DFT-HSE06 predicts that MgHfTiAg (space group Cmm2) has a volume per atom of 19.5 Å3/atom.

DFT-PBEsol predicts that a (11-20)-oriented Ta2RuCoSi2 surface (space group R-3m) (7.8 Å film) has a γ_surf of 2.14 J/m².

DFT-PBEsol gives neutral V_Au (next to 4 Al, 6 Au, 1 Mg and 3 Sc) in MgScAu4Al2 (space group R-3m) (32-atom cell, from the pure elements) a formation energy E_f of 0.98 eV.

SG4 predicts that the (100) surface of SrBe2N2 (space group I4/mcm) (11.2 Å film) has an electron affinity of 2.99 eV.